Simulation summary

1. orthorhombic C14H8Se2 in Pbca, at 4 gigapascals: HISS CBM effective mass 1.23 m_e
2. triclinic ReTe2Cl12 in P-1: r²SCAN+rVV10 largest Re–ligand distance in the first coordination shell 2.361 Å
3. tetragonal calcium silver oxide Ca4AgO5 in I4/m: MACE-MPA-0 (machine-learned potential) lowest optical-branch frequency at the BZ center (negative for an imaginary mode) 125.3 1/cm
4. monoclinic Au3AlSbAs in P2_1/m: GGA-PBEsol volumetric mass density 11.56 g/cc, mean nearest-neighbor separation 2.642 Å, cell length a 7.155 Å, b-axis lattice constant 4.088 Å, c-axis length 8.288 Å, β (conventional cell) 105.1 degrees
5. orthorhombic europium cobalt ruthenium silicide Eu2Co3RuSi4 in C222, +3% axial strain in the [010] direction: GGA-PBEsol average DOS within approximately ±0.2 eV of the Fermi level 1.169 states/eV per atom, DOS spin polarization near E_F 63.09 %, maximum spin magnetic moment on a single atom 6.620 Bohr magnetons, strain energy per atom 5.615 meV/atom, longitudinal stress in uniaxial tension (+) or compression (−) 3.813 GPa
6. tetragonal Ag2MnSiSe4 in I-4: PET-OMat-S (machine-learned potential) average volume per atom 25 Å³/atom
7. monoclinic Bi3SbSe2Te4 in Pm, biaxial ε_∥ = +2%, (010) plane: r²SCAN computed direct gap E_g,dir 0.525 eV
8. monoclinic FrK2AgAu2P2 in C2/m: PET-MAD-S 1.6+D3(BJ) (machine-learned potential) shear modulus (VRH average) 11.71 GPa, polycrystalline Young's modulus (Hill) 30.93 GPa, polycrystalline Poisson's ratio ν (Hill average) 0.321, longitudinal wave speed c_L in a polycrystal 2.613 km s⁻¹, aggregate shear-wave velocity V_S 1.342 km s⁻¹, θ_D from the mean sound velocity 148.1 K
9. tetragonal intermetallic ScRhIn5 in P4/mmm, +1% axial strain in the [100] direction: PET-MAD-S 1.6 (machine-learned potential) average volume per atom 22 Å³/atom
10. monoclinic cobalt chromium selenide CoCr2Se4 in C2/m, biaxial ε_∥ = -1.5%, (001) plane: GGA-PBEsol average volume per atom 17 Å³/atom
11. rhombohedral intermetallic Sr2PtLi in R3m: optB86b-vdW (remark: doubtful: it includes the strain energy of another functional's geometry) formation energy per atom -0.5 eV atom⁻¹
12. tetragonal intermetallic Cr3Mn4 in I4/mmm: PET-OMat-S (machine-learned potential) average volume per atom 11 Å³/atom
13. TiNb6In in Amm2, at 6 GPa: r²SCAN cell length a 3.336 Å, b-axis lattice constant 9.187 Å, c-axis length 9.201 Å, volumetric mass density 8.481 g/cc, mean nearest-neighbor separation 2.789 Å, shortest Ti–neighbor distance in the first coordination shell 2.736 Å
14. 3R-ScCuO2, biaxial ε_∥ = +4.5%, (11-20) plane: TASK CBM effective mass 0.75 m_e
15. monoclinic Cd2Hg2Se3S in Pm: SevenNet-0 (machine-learned potential) (remark: without LO-TO splitting) highest optical phonon frequency at Γ 239 1/cm
16. trigonal VW3S3Se5 in P3m1: v2-sregTM average DOS within approximately ±0.4 eV of the Fermi level 0.193 states/eV per atom, DOS spin polarization near E_F -29.53 %, maximum spin magnetic moment on a single atom 0.814 Bohr magnetons